DFT results

Within r²SCAN+rVV10, the reaction Si-O + HBr → Si-Br + H-O of one molecule with one Si-O bond in p-OSG (SiCOH) with 2 CH3 per 3 Si (cell composition Si27C18O45H54) (one bond selected for low E_TS, r = 1.64 Å, θ(Si–O–Si) = 128°, nearest neighbors of attacked Si: 3 O and 1 C, of leaving O: 2 Si) (remark: the glass is a bond-switching model) is found to have a ZPE correction to the energy of the reactant complex (relative to the isolated molecule and pristine glass) of 0.04 eV and a ZPE correction to ΔE_rxn (relative to the separated gas molecule and glass) of 0.12 eV.

The reaction Si-N + CH3OH → Si-OCH3 + H-N of one molecule with one Si-N bond in hydrogenated amorphous silicon carbonitride (SiCN:H) with 39% H (modelled as Si36N22C28H54) (at one 1.77 Å bond picked for a low transition state, with the attacked Si bonded to 2 N and 2 C, and the leaving N to 1 H and 2 Si at angles of 116° and 118° to the bond) was studied in r²SCAN+rVV10 (remark: the glass is a bond-switching model), where its ZPE correction to the energy of the reactant complex (relative to the isolated molecule and pristine glass) equals 0.05 eV.